orthorhombic perovskite YScO3, O-site vacancy (V_O), Wyckoff position 8d at (0.19, 0.57, 0.69)
functional: DD-RSH-CAM
remark: further charges may be stable
double donor level (2+/+) above Ev: 4.08 eV
double donor level (2+/+) below Ec: 3.66 eV
donor level (+/0) above Ev: 4.88 eV
donor level (+/0) below Ec: 2.85 eV
acceptor level (0/-) above Ev: 6.44 eV
acceptor level (0/-) below Ec: 1.30 eV

wurtzite BeO [P63mc], B on Be's site next to F on O's site
functional: HSE06
remark: B_Be–F_O(-3) can rearrange into a lower defect; B_Be–F_O can rearrange into a lower defect
triple acceptor level (2-/3-) above Ev: 8.07 eV
triple acceptor level (2-/3-) below Ec: 1.50 eV

LiB13C2 [Imma], (110) surface, ending in B over B, from the bulk band edges
functional: r2SCAN
E_vac − E_CBM: 2.99 eV

orthorhombic Si2(CN2)N2 [Aea2, #41], Si-site vacancy (V_Si), atomic chemical potentials pinned by the products of host decomposition
functional: r2SCAN with HSE06 band edges
charge-state +2 formation energy (EF at the VB maximum): 3.45 eV
charge-state +1 formation energy (EF at the VB maximum): 4.66 eV
charge-state 0 formation energy (EF at the VB maximum): 6.62 eV
charge-state -1 formation energy (EF at the VB maximum): 9.54 eV
charge-state -2 formation energy (EF at the VB maximum): 11.99 eV
charge-state -3 formation energy (EF at the VB maximum): 15.51 eV